{"compound": "bare Mo(110)", "system": "C atom (bonded to 3 H and N; one of 6 alike) of intact adsorbed ZrCp(NMe2)3, coverage 0.89 per nm²", "method": "RPBE ΔSCF on r2SCAN+rVV10 geometries", "remark": "not checked against measurements", "C 1s binding energy shift relative to C bonded to 3 H and N in gas-phase CpZr(NMe2)3, with the work function of the adsorbate-free surface added [eV]": -0.55}
{"compound": "Ir(111)-(2×2) with 0.25 ML of O in fcc sites", "system": "C atom (in C4H10Al; bonded to 2 H, C and Al, and to Ir of the surface) of reacted AlEt3 (split into C4H10Al (on Ir and O) and C2H5 (on O)), adsorption density 0.98 nm⁻²", "method": "PBEsol ΔSCF on r2SCAN+rVV10 geometries", "remark": "not checked against measurements; other products may be lower", "core-level C 1s binding-energy shift (relative to C bonded to 2 H, C and Al in gaseous AlEt3, after adding the adsorbate-free surface's work function) [eV]": 0.16}
{"compound": "silanol-terminated SiO₂ (α-cristobalite, (101) face) with 4.9 single ≡Si–OH sites per nm²", "system": "C atom (in C12H15HfS; bonded to H, 2 C and Hf; one of 8 alike) of the adsorbed product of the step O-Hf(MeCp)2(OMe)* + H2S → O-Hf(MeCp)2(SH)* + MeOH (earlier: Hf(MeCp)2Me(OMe) binds at O-H and loses Me as CH4), adsorption density 0.61 nm⁻²", "method": "PBEsol ΔSCF on r2SCAN+rVV10 geometries", "remark": "not checked against measurements; the product may have lower forms", "core-level C 1s binding-energy shift (relative to C bonded to H, 2 C and Hf in gaseous Hf(MeCp)2Me(OMe), 1.42, 1.42 and 2.50 Å from its heavy neighbours) [eV]": 0.38}
{"compound": "bare alpha-Al₂O₃ (0001)", "system": "C atom (bonded to 3 C and Ru; one of 2 alike) of intact adsorbed Ru(EtCp)2, adsorption density 0.73 nm⁻²", "method": "HSE06 ΔSCF on r2SCAN+rVV10 geometries", "remark": "not checked against measurements", "core-level C 1s binding-energy shift (relative to C bonded to 3 C and Ru in gaseous Ru(EtCp)2) [eV]": 0.38}
{"compound": "bare Ru(0001)", "system": "C atom (in C12H13Ru; bonded to H, 2 C and Ru; C-C 1.42 to 1.46 Å, C-Ru 2.39 Å; one of 6 alike) of reacted (benzene)(1,3-cyclohexadiene)ruthenium (split into C12H13Ru (on Ru) and H (on Ru)), coverage 0.99 per nm²", "method": "r2SCAN ΔSCF on r2SCAN+rVV10 geometries", "remark": "not checked against measurements; other products may be lower", "core-level C 1s binding-energy shift (relative to C bonded to H, 2 C and Ru in gaseous Ru(C6H6)(chd), 1.41, 1.42 and 2.24 Å from its heavy neighbours, after adding the adsorbate-free surface's work function) [eV]": -1.05, "initial-state part of the C 1s shift (relative to C bonded to H, 2 C and Ru in gaseous Ru(C6H6)(chd), 1.41, 1.42 and 2.24 Å from its heavy neighbours, after adding the adsorbate-free surface's work function) [eV]": 1.45, "final-state (screening) part of the C 1s shift (relative to C bonded to H, 2 C and Ru in gaseous Ru(C6H6)(chd), 1.41, 1.42 and 2.24 Å from its heavy neighbours, after adding the adsorbate-free surface's work function) [eV]": -2.50}
{"compound": "bare monoclinic-phase HfO₂ (1̄11) substrate", "system": "C atom (bonded to O and 2 C) of intact adsorbed hexafluoroacetylacetone (enol), adsorption density 0.76 nm⁻²", "method": "PBEsol ΔSCF on r2SCAN+rVV10 geometries", "remark": "not checked against measurements; at best metastable, as a reacted form is lower", "XPS chemical shift of C 1s referenced to C bound to O and 2 C in gaseous Hhfac, with bond lengths to heavy atoms of 1.23, 1.43 and 1.54 Å [eV]": -2.19}
{"compound": "bare Si(100), with buckled dimers (p(2×2))", "system": "C atom (bonded to 2 H, O and C; C-O 1.50 Å, C-C 1.50 Å) of intact adsorbed Si(OEt)4, coverage 0.85 per nm²", "method": "HSE06 ΔSCF on r2SCAN+rVV10 geometries", "remark": "not checked against measurements; at best metastable, as a reacted form is lower; less sure, as electrons probably drifted into a level that the hole pulls down", "core-level C 1s binding-energy shift (relative to C bonded to 2 H, O and C in gaseous Si(OEt)4) [eV]": 0.05}
{"compound": "bare RuAl(110)", "system": "C atom (in C2H5; bonded to 3 H and C, and to Ru of the surface) of reacted ZnEt2 (split into C2H5Zn (on Ru) and C2H5 (on Ru)), coverage 1.00 per nm²", "method": "PBEsol ΔSCF on r2SCAN+rVV10 geometries", "remark": "not checked against measurements; other products may be lower", "shift in carbon 1s binding energy from that of C bonded to 3 H and C in diethylzinc (DEZ) vapor, once the pre-adsorption surface work function is added [eV]": -0.48}
{"compound": "clean W(110)", "system": "C atom (in C4H4; bonded to H and C, and to 3 W of the surface) of reacted thiophene (split into C4H4 (on W) and S (on W)), adsorption density 0.88 nm⁻²", "method": "RPBE ΔSCF on r2SCAN+rVV10 geometries", "remark": "not checked against measurements; other products may be lower", "core-level C 1s binding-energy shift (relative to C bonded to H, C and S in gaseous thiophene, after adding the adsorbate-free surface's work function) [eV]": -2.16}